Calculations on the MgCl2(0001) (P-3m1)/In6WO12(12-3-1) (R-3) interface, coincidence cell 2 with r2SCAN+rVV10 yield a work of separation of 0.311 J/m², a shortest distance across of 1.95 Å and an interface dipole of 1.44 eV. Calculations on LiCl(100) (Fm-3m) on BeS(110) (F-43m) with r2SCAN+rVV10 with HSE06 band edges yield a valence offset (film less substrate) of -1.43 eV and a conduction offset (film less substrate) of 2.38 eV. With r2SCAN+rVV10, we obtain for MoB-type WB (partner: MgO(001)) a work of adhesion to MgO(001) by r2SCAN+rVV10 of 1.79 J/m² and an energy of the interface with MgO(001) by r2SCAN+rVV10 of 2.58 J/m². With r2SCAN+rVV10 with HSE06 band edges, we obtain for Pca21 CoAsS(120) on Fm-3m Li2O(111) a valence offset (film less substrate) of 0.890 eV and a conduction offset (film less substrate) of -3.99 eV.